Q: What does r²SCAN give for In3AlP3Sb (Pmm2) (+1% biaxial strain in the (100) plane)?
A: The minimum optical phonon frequency ω_min at the Γ point (imaginary modes negative) is 63.03 cm⁻¹.

Q: What does r²SCAN give for Sr5AsP7 (Cm) (remark: without LO-TO splitting)?
A: The ω_max(Γ) is 439 cm⁻¹.

Q: What does r²SCAN give for intermetallic RuRhZnSn (F-43m)?
A: The minimum optical phonon frequency ω_min at the Γ point (imaginary modes negative) is 176.3 cm⁻¹.

Task: estimate the WC result for the strontium silver telluride SrAg2Te2 (P-3m1).
Answer: heat of formation -0.65 eV per atom

Task: estimate the GFN1-xTB (tight binding) result for SiGe (P-6m2).
Answer: E − E_ZB 6.51 meV/atom

Task: estimate the SOGGA11-X result for Hg2STe (P-4m2) (+3% biaxial strain in the (001) plane).
Answer: energy difference ΔE with respect to the unstrained lattice 8.421 meV/atom and direction-averaged in-plane stress σ_ip (positive for tension) 1.629 GPa

Task: estimate the r²SCAN result for CdZn7Se2Te6 (Pmm2) (+0.8% biaxial strain in the (010) plane).
Answer: a-axis length 4.320 Å, unit-cell edge length b 8.536 Å, unit cell dimension c 12.19 Å, density 5.518 g cm⁻³, average nearest-neighbour interatomic distance 2.603 Å and shortest Cd–neighbor distance in the first coordination shell 2.790 Å

Q: What does PBEsol give for InGaAlSb3 (Cc)?
A: The computed band-gap energy is 0.31 eV.

Q: What does PBEsol give for YNbSi (P4/nmm)?
A: The atomic volume is 20.2 A^3/atom.

Task: estimate the PET-MAD-S 1.6 (machine-learned potential) result for intermetallic Sc2AuGa3 (P3m1).
Answer: minimum optical phonon frequency ω_min at the Γ point (imaginary modes negative) 95.90 cm⁻¹

Task: estimate the r2SCAN+D3(BJ)-ATM result for VAgSi2 (P4/mmm) (remark: doubtful).
Answer: Fermi-surface average of v_F 3.517 10⁵ m/s

Q: What does PBEsol give for Al2HfN (Immm)?
A: The minimum optical phonon frequency ω_min at the Γ point (imaginary modes negative) is 170.4 cm⁻¹.

Q: What does r2SCAN+rVV10+SOC give for Sn2Hg2SeTe3 (R3m)?
A: The computed band-gap energy is 0.00 eV.

Q: What does r²SCAN give for RbPtO6I (P312) (+1.6% biaxial strain in the (11-20) plane)?
A: The a-axis length is 5.238 Å, the unit cell dimension c is 6.511 Å, the density is 5.476 g cm⁻³, the average nearest-neighbour interatomic distance is 2.036 Å, the shortest Rb–neighbor distance in the first coordination shell is 2.907 Å and the maximum distance from Rb to its first-shell neighbors is 2.915 Å.

Q: What does PBEsol give for HfNb3C2N2 (P3m1)?
A: The minimum optical phonon frequency ω_min at the Γ point (imaginary modes negative) is 73.40 cm⁻¹, the basal-plane ρ_e-ph at 300 K is 40.58 micro-ohm cm, the phonon contribution to the c-axis resistivity at 300 K is 53.08 micro-ohm cm, the λ_e-ph is 0.517 and the mean free path of electrons at 300 K is 3.665 nm.

Q: What does r2SCAN+D3(BJ) give for rhombohedral Sb2Te3 (R-3m) (-1.6% uniaxial strain along [1-100])?
A: The minimum optical phonon frequency ω_min at the Γ point (imaginary modes negative) is 47.93 cm⁻¹.